compound  symmetry  functional  remark  mixing energy relative to GeSe and GeS in the Pnma structure [meV atom⁻¹]
orthorhombic ordered GeSe0.5S0.5  Pmc2_1  SCAN  doubtful: it includes the strain energy of another functional's geometry  6.973